DFT results

compound & space group & case & functional & remark & result \\
\hline
monoclinic hafnium(IV) oxide & P2$_{1}$/c, monoclinic & Cu$_{\mathrm{Hf}}$, net spin 1 μB at charge -2 and 0 μB at charge -3 & HISS & the host also self-traps holes; such values missed their lab check & vertical emission energy if radiative (hole capture at charge -3) 3.79 eV; vertical photoionization energy (hole release from charge -2) 6.19 eV \\
4H-SiC & P63mc & interstitial Mo, net spin 1 μB at charge +1 and 0 μB at charge 0 & HSE06 & such energies were too low in their lab check & vertical emission energy if radiative (electron capture at charge +1) 0.88 eV; vertical photoionization energy (electron release from charge 0) 1.64 eV; vertical emission energy if radiative (hole capture at charge 0) 1.50 eV; vertical photoionization energy (hole release from charge +1) 2.26 eV \\
diamond cubic Si & Fd-3m & N on Si's site next to a vacancy of Si, net spin 0 μB at charge +1 and 1 μB at charge 0 & HSE06 & such energies were too low in their lab check & vertical emission energy if radiative (electron capture at charge +1) 0.78 eV; vertical photoionization energy (electron release from charge 0) 1.09 eV; vertical emission energy if radiative (hole capture at charge 0) 0.05 eV; vertical photoionization energy (hole release from charge +1) 0.36 eV \\
wurtzite GaN & P63mc & Ir on Ga's site, net spin 0 μB at charge +2 and 1 μB at charge +1 & r2SCAN & such energies were too low in their lab check & vertical emission energy if radiative (electron capture at charge +2) 0.85 eV; vertical photoionization energy (electron release from charge +1) 1.97 eV; vertical emission energy if radiative (hole capture at charge +1) 0.39 eV; vertical photoionization energy (hole release from charge +2) 1.52 eV \\
monoclinic ZrO2 & P21/c & Te on O's site, on the O site with 3 Zr neighbours at a mean 2.09 Å, net spin 0 μB at charge +2 and 1 μB at charge +1, in a metastable form at charge +1 & r2SCAN & it has rearranged away from the named sites; one charge is never the lowest (negative U); the host also self-traps holes; such energies were too low in their lab check & vertical emission energy if radiative (hole capture at charge +1) 1.16 eV; vertical photoionization energy (hole release from charge +2) 3.98 eV \\
2H-aluminium nitride & - & Ge$_{\mathrm{N}}$, net spin 0 μB at charge +5 and 1 μB at charge +4 & HISS & one charge is never the lowest (negative U); an unsure charge correction; such values missed their lab check & vertical emission energy if radiative (electron capture at charge +5) 3.01 eV; vertical photoionization energy (hole release from charge +5) 3.61 eV \\
alpha-aluminum(III) oxide & R$\bar{3}$c, rhombohedral & Ir$_{\mathrm{Al}}$, net spin 1 μB at charge -3 and 0 μB at charge -4 & DD-r2SCAN & one charge is never the lowest (negative U); an unsure charge correction; such values missed their lab check & vertical emission energy if radiative (electron capture at charge -3) 0.55 eV; vertical photoionization energy (electron release from charge -4) 4.55 eV; vertical emission energy if radiative (hole capture at charge -4) 5.60 eV; vertical photoionization energy (hole release from charge -3) 9.60 eV \\
β-Si3N4 & P63/m & vacancy of Si, net spin 2 μB at charge 0 and 1 μB at charge -1 & r2SCAN & such energies were too low in their lab check & vertical emission energy if radiative (electron capture at charge 0) 3.75 eV; vertical photoionization energy (hole release from charge 0) 1.24 eV \\